Computed values

At the r²SCAN level, Sn5C in No. 187 shows a volume per atom of 28.6 Å³/atom.
At the r²SCAN level, CoMn3 in No. 221 (remark: doubtful: a missing or small moment may come from starting with too little spin, or none) shows an enthalpy of formation of 0.44 eV per atom.
At the r²SCAN level, Mn2SrBa2O8 in No. 166 shows a computed Eg of 1.72 eV.
According to GGA-PBEsol, Ba2SeH2 in No. 164 has a direction-averaged hole mass mh (harmonic mean) of 0.633 m₀, a shear modulus (VRH average) of 18.86 GPa, a Young's modulus (Voigt–Reuss–Hill average) of 47.76 GPa, an elastic stiffness coefficient c11 of 56.80 GPa and an elastic stiffness coefficient c12 of 19.18 GPa.
According to HSE, SnMgPb2Te4 in No. 160 (-2% equibiaxial strain in (11-20)) has a lowest ω_opt(Γ) (< 0 if imaginary) of 29.29 cm-1.
According to PET-OMat-S+D3(BJ) (machine-learned potential), NaHgInBr6 in P312 has a volume per atom of 30.4 Å³/atom.
At the MACE-MPA-0 (machine-learned potential) level, AlAuBa2O4 in No. 123 shows an enthalpy of formation of -2.38 eV per atom.
According to HSE, InTlCuAgTe4 in No. 82 has a volume per atom of 32.7 Å³/atom.
According to HSE, Ni2PtSc in No. 123 (under 10 GPa) has a computed Eg of 0.00 eV.
Measurements on unstrained BP (zinc blende, F-43m) find a band gap of 2.0 eV. At the PBE0 level, zinc blende BP in No. 216 (-2% uniaxial strain parallel to [110]) shows a computed Eg of 2.43 eV.
According to PBEsol+SOC, V2S3Se in No. 6 has a density of states within about 0.2 eV of the Fermi energy of 0.578 states/eV per atom, a largest local magnetic moment (spin contribution) of 0.705 Bohr magnetons and a maximum absolute m_orb over all atomic sites of 0.001 Bohr magnetons.
According to GGA-PBEsol, GeF3 in Fm-3m has a static k value of 17.5.
According to r2SCAN+D3(BJ), HF in Cmc21 (at 1 GPa) (remark: without LO-TO splitting) has a top zone-centre optical mode of 3264 cm-1.
At the GGA-PBEsol level, SrCa2S3 in P-3m1 shows a bulk elastic modulus of 58 GPa.
At the MACE-MPA-0 (machine-learned potential) level, MgCaPH in No. 166 (+1% equibiaxial strain in (11-20)) shows a volume per atom of 18.9 Å³/atom.
According to DFT-LDA, MoWS3Se in No. 156 (+2.4% uniaxial strain parallel to [0001]) has a volume per atom of 17.9 Å³/atom.
At the BEEF-vdW level, NiFrH in No. 63 shows a volume per atom of 26.4 Å³/atom.
According to DFT-LDA, rhombohedral BaTiO3 in R3m (-0.8% biaxial strain in the (11-20) plane) has an E(ε) − E(0) of 1.711 meV per atom and a half-trace of the in-plane stress tensor (compression negative) of -2.571 GPa.
At the r²SCAN level, In4BAs3Sb2 in No. 8 shows a volume per atom of 27.4 Å³/atom.
At the r²SCAN level, TaSnSe2 in P-6m2 (-0.75% uniaxial strain along [1-100]) shows a volume per atom of 23.5 Å³/atom.
According to SCAN+rVV10, VZrTaN3 in No. 143 (using the TaNbVN3 cell parameters) has a density of states within about 0.4 eV of the Fermi energy of 0.311 states/eV per atom.
At the GGA-PBEsol level, Hf2TiN2 in R-3m (+2.25% shear strain between [0001] and [1-100]) (remark: without LO-TO splitting) shows a top zone-centre optical mode of 518 cm-1.
According to v2-sregTM, ZnRuBa2O6 in No. 225 (under uniaxial strain of +2% in the [111] direction, other dimensions fixed) (remark: not the ground state) has a net spin moment of 0.20 μB per atom.
According to GGA-PBEsol, NbMo3 in No. 63 (using the Ta3Nb cell parameters) has an electrical resistivity at 300 K of 6.8 micro-ohm cm.
According to HISS, Fe3Cd2Si in No. 166 has a computed Eg of 0.00 eV.
At the WC level, MAX-phase GaTa2C (+1.2% uniaxial strain parallel to [1-100]) shows a computed Eg of 0.00 eV.
At the GGA-PBEsol level, TaWN2 in Pmc21 shows an enthalpy of formation of -0.56 eV per atom.
At the LAK level, VNb3Ta2 in No. 166 shows a density of states within about 0.2 eV of the Fermi energy of 0.863 states/eV per atom.
According to GGA-PBEsol, HfZr3CN3 in No. 38 (using the Zr3NbCN3 cell parameters) has an electrical resistivity at 300 K of 11.9 micro-ohm cm.
At the r²SCAN level, GaRbBr6 in No. 1 shows a computed Eg (direct) of 2.540 eV.
At the PET-OMat-S (machine-learned potential) level, Rh4Ti2SiGe in No. 65 shows a lowest ω_opt(Γ) (< 0 if imaginary) of -34.05 cm-1.
According to HSE12s, InRhIrTa in No. 119 has a density of states within about 0.2 eV of the Fermi energy of 0.080 states/eV per atom.